Simulation summary

Crystal  Space group  Method  Result
MoOBr4  No. 79  DFT-LDA  enthalpy of formation -1.47 eV per atom
Mg3HgZn4Te8  No. 156  GGA-PBEsol  average volume per atom 30.8 Å3/atom